Simulation summary

PET-OMat-S (machine-learned potential) predicts that wurtzite gallium(III) antimonide (P63mc, No. 186) (+2% (10-10) biaxial strain, out-of-plane dimension fixed) has a lowest optical phonon frequency at Γ (imaginary shown as negative) of 41.17 cm-1. SevenNet-0 (machine-learned potential) predicts that CSi3O8 (P3m1) has a lowest optical phonon frequency at Γ (imaginary shown as negative) of -196.9 cm-1.